Calculated properties

Task: estimate the HSE06 result for the arsenic dangling bond backed by two gallium atoms in the vicinity of the interface of Al2O3 with arsenic-terminated GaAs(001) (0.7 Å into the GaAs from interface 1, the upper As-terminated (001) face of GaAs against Al2O3) (remark: one site in one model; a metastable level; this method failed its lab check on Si and SiC; includes rebonding).
Answer: position of the vertical 0 → +1 level above the top of the valence band of GaAs 0.21 eV, reorganization energy in the final charge state, q = 0 → +1 0.84 eV and mass-weighted structural difference between the equilibrium geometries in charge states +1 and 0 5.0 amu^½ Å

Q: What does r2SCAN give for a Zn atom (bonded to 4 O; 3.59 Å from the defect) at an O vacancy (charge +2; the missing O was bonded to 1 In, 1 Ga and 1 Zn; nearest metals In at 2.3 Å, Zn at 2.5 Å, Ga at 2.7 Å, In at 3.4 Å and In at 3.5 Å) in In-Ga-Zn oxide (amorphous, 1:1:4 metal atomic ratio) (remark: not checked against measurements; a learned potential made the glass; without the cell's charged background, about 0.2 eV higher per unit of positive charge; with the core hole its sign may differ)?
A: The Zn 1s binding energy shift without final-state effects, relative to the Zn average in the defect-free film is 0.52 eV and the initial-state Zn 1s core-level shift (CLS) from the same atom's binding energy in the pristine structure is 0.05 eV.

Q: What does PBEsol give for halite-type Al0.83Sc0.17N with gadolinium replacing 2.08% of the host cations (stress-free, one quasi-random Al39Sc8GdN48 cell) (remark: the same calculation in r2SCAN+rVV10 missed its lab check)?
A: The total energy relative to the wurtzite structure is 147.9 meV per formula unit.

Q: What does transition-state theory on r2SCAN+rVV10 give for the reaction B-C + NH3 → B-NH2 + H-C of one molecule with one B-C bond in amorphous SiBCN network in which 8% of the atoms are hydrogen (simulation cell Si28B24N54C8H10) (at one 1.55 Å bond picked as typical, with the attacked B bonded to 2 N and 1 C, and the leaving C to 2 B and 2 Si at angles of 99°, 111° and 118° to the bond) (remark: not checked against measurements; the glass is a bond-switching model; other bonds change too; this glass's gap and easiest reactions may be those of defects; may be several orders of magnitude too high; no tunnelling or back reaction)?
A: The log10 of the reaction rate per bond in s⁻¹ at 25 °C, in equilibrium with the gas at 1 bar is -33.3.